LDA predicts that ZnCd3Se4 (P-43m) (remark: doubtful: it includes the strain energy of another functional's geometry) has an energy of mixing from ZnSe and CdSe in the F-43m structure of 7.959 meV/atom.

LDA gives Zn$_{3}$CdSe$_{4}$ (P$\bar{4}$3m, #215) (remark: doubtful: it includes the strain energy of another functional's geometry) an energy of mixing from ZnSe and CdSe in the F-43m structure of 12.10 meV/atom.